With HSE, we obtain for triclinic Zn₃CdSb₈ (space group P1, triclinic) a highest zone-centre vibration of the computed cell of 201.1 cm⁻¹ and an energy of mixing from ZnSb2 and CdSb2 in the Pna21 structure of 5.099 meV/atom. Calculations on La2InN (space group P63/mmc) with LAK yield a density of states within about 0.2 eV of the Fermi level of 1.067 states/eV per atom. With HSE, we obtain for PbCd4Se5 (space group Imm2) a calculated band gap of 1.93 eV. Calculations on Al2NP (space group P3m1) (+1.6% biaxial strain in the (11-20) plane) with HSEsol yield an energy relative to the unstrained cell of 7.061 meV/atom and a mean in-plane stress, positive in tension of 4.068 GPa. Calculations on orthorhombic GeSi₉C₂ (space group Pmm2, orthorhombic) with HSE (remark: doubtful) yield a calculated band gap of 0.22 eV. With r²SCAN, we obtain for Ba2SrNb2O8 (space group R-3m) (on the lattice of Ba2SrV2O8) a mean distance to the nearest neighbour of 1.985 Å and a mean distance from the Nb site to its 4 nearest neighbours of 1.829 Å. Calculations on L12 TaRh₃ (under uniaxial strain of +1.2% in the [001] direction) with r²SCAN yield a lowest optical phonon at the zone centre (negative if imaginary) of 119.2 cm⁻¹. With GGA-PBEsol, we obtain for tetragonal Ga₂Se₂Te (space group I4₁md, tetragonal) ((110)-plane biaxial strain: -4.5%, cell clamped out of plane) (remark: without LO-TO splitting) a highest zone-center phonon frequency of 302 cm-1. With r²SCAN, we obtain for NiAs-type PtSn (ε_biax = +1.6% in the (112̄0) plane) a lattice constant a of 4.166 Å, a lattice constant c of 5.565 Å, a density of 12.69 g/cm³, a mean distance to the nearest neighbour of 2.759 Å, a shortest distance from Sn to its first shell of neighbours of 2.759 Å and a longest distance from Sn to its first shell of neighbours of 2.764 Å. Experimentally, unstrained PtSn (NiAs type, P63/mmc) has a = 4.1, c = 5.42 Å. Experimentally, unstrained PtSn (niggliite, nickeline group, P63/mmc) has a density of 13.18 g/cm³. Calculations on Cu5S4Te (space group R3m) with HSE yield a calculated band gap of 0.00 eV. With GGA-PBEsol, we obtain for V2W (space group I4/mmm) (on the lattice of Ta2W) (remark: without LO-TO splitting) a highest zone-center phonon frequency of 190 cm-1. Calculations on tetragonal CsK₂Br₃ (space group I4/mmm, tetragonal) with HSE (remark: doubtful: it includes the strain energy of another functional's geometry) yield a formation energy of -1.92 eV/atom. Calculations on monoclinic Ga₃AlPN₃ (space group Pm, monoclinic) (under uniaxial strain of +0.8% in the [100] direction) with SevenNet-0 (machine-learned potential) yield a lowest optical phonon at the zone centre (negative if imaginary) of 91.87 cm⁻¹. With PET-OMAD-S (machine-learned potential), we obtain for monoclinic MgBeSe₂ (space group Cm, monoclinic) a shear modulus (Hill average) of 26.72 GPa, a Young's modulus (Hill average) of 69.58 GPa, a Poisson's ratio (Hill average) of 0.302, a longitudinal speed of sound in a polycrystal of 5.001 km/s, a transverse speed of sound in a polycrystal of 2.663 km/s and an elastic Debye temperature of 320.7 K. Calculations on Cu2FeSiSe4 (space group Fmm2) with DFT-LDA yield a largest spin moment on one atom of 2.866 μB. With SevenNet-0 (machine-learned potential), we obtain for rhombohedral CoIr₃Sb₄S₄ (space group R3, rhombohedral) a formation energy of -0.44 eV/atom.